Within HSE06, the rubidium scandium chloride Rb3ScCl6 (Fm-3m) is found to have a computed least direct gap of 5.76 eV and a computed band gap with spin-orbit coupling of 5.74 eV.

RbH2PO4·H2O (P2_1/c) was studied in r²SCAN, where its computed least direct gap equals 6.07 eV.

Within r²SCAN+rVV10, the rubidium lithium protactinium bromide RbLi2PaBr8 (C2/m) is found to have a computed least direct gap of 1.39 eV and a computed band gap with spin-orbit coupling of 1.23 eV.

Within HSE06, the lithium calcium copper nitride Li7Ca2CuN4 (Imm2) is found to have a computed least direct gap of 1.54 eV and a computed band gap with spin-orbit coupling of 1.39 eV.

the lithium thallium zinc bromide LiTlZnBr4 (P2_1/m) was studied in HSE06, where its computed least direct gap equals 4.77 eV, its computed band gap with spin-orbit coupling equals 4.33 eV and its computed least direct gap with spin-orbit coupling equals 4.48 eV.

the cesium indium molybdenum fluoride CsIn2MoF8 (P-1) was studied in r²SCAN+U, where its computed least direct gap equals 3.54 eV.

Ca6Sb2AsP (P2_1/c) was studied in HSE06, where its computed least direct gap equals 1.69 eV, its computed band gap with spin-orbit coupling equals 1.61 eV and its computed least direct gap with spin-orbit coupling equals 1.61 eV.

PaOICl (R3m) was studied in HSE06, where its computed least direct gap equals 2.14 eV.